Simulation summary

[the RPA on formation and cohesion (on r2SCAN's orbitals)] Ni₂N (space group #123): formation energy from exact exchange plus RPA correlation (EXX+RPA) = 0.20 eV per atom, RPA cohesive energy = 4.23 eV per atom
[the RPA on formation and cohesion (on r2SCAN's orbitals)] θ-CuAl₂ (space group #140): formation energy from exact exchange plus RPA correlation (EXX+RPA) = -0.15 eV per atom, RPA cohesive energy = 3.38 eV per atom; vs experiment: formation enthalpy = -9.75 kcal/mol (298 K)
[the RPA on formation and cohesion (on r2SCAN's orbitals)] ordered Ge₀.₂₅Si₀.₇₅ (space group #115): formation energy from exact exchange plus RPA correlation (EXX+RPA) = 0.00 eV per atom, RPA cohesive energy = 4.31 eV per atom
[the RPA on formation and cohesion (on r2SCAN's orbitals)] CsPt (space group #194): formation energy from exact exchange plus RPA correlation (EXX+RPA) = 0.00 eV per atom